compound, symmetry, method, p-type doping limit above the VBM [eV], n-type doping limit below the conduction band minimum [eV]
In3AlAs4, P-43m, "the study of doping limits (r2SCAN+rVV10, against HSE06's band edges)", -0.38, -0.76
Mg3Zn11O14, Cm, "the study of doping limits (r2SCAN+rVV10, against HSE06's band edges)", 0.03, -1.45